Simulation summary

| formula | case | theory | remark | initial-state contribution to the O 1s binding energy shift from the average over O atoms in the defect-free film [eV] | O 1s BE shift (initial state only, same atom, defective minus pristine) [eV] |
|---|---|---|---|---|---|
| a-InGaZnO4 (low density, 4.75 g/cc) | O atom (bonded to 2 In and 1 Ga; 2.92 Å from the defect) at interstitial H (charge -1; as a hydroxyl; nearest metals In at 2.6 Å, Zn at 2.7 Å, In at 2.7 Å, Ga at 3.0 Å and Ga at 3.1 Å) | r²SCAN | not checked against measurements; a learned potential made the glass; metals trap two of the electrons, and in HSE06 such forms are almost never as stable as charge +1; without the cell's charged background, about 0.2 eV higher per unit of positive charge; with the core hole its sign may differ | -0.19 | -0.13 |